Calculated properties

slab model of the orthorhombic Pca21 ZrO$_{2}$ (010) surface (free-standing, 6 cation layers), polar axis [001], bare (2×1) slab, 1 Sr on Zr sites and 1 oxygen vacancy per 54 Å², dopants in the topmost cation layer
functional: r2SCAN on r2SCAN+rVV10 geometries
remark: the same calculation in r2SCAN+rVV10 missed its lab check; includes a rearrangement of a face with the dopants in the middle
segregation energy from the film center, negative if favorable: -0.913 eV per Sr